Computed values

compound; symmetry; theory; result
K2Ca7; Cmcm; r2SCAN+rVV10; cell volume per atom 50.0 A^3/atom
AgTcO3(0001); R-3c, #167; r2SCAN; surface energy per unit area 0.76 J m⁻²
Li3Mg2FeO6; C2/m; r2SCAN+U; E_form -2.23 eV atom⁻¹
Zr2TaPbC2; P63/mmc; r2SCAN; "shear elastic modulus 93 GPa; Young modulus 234 GPa"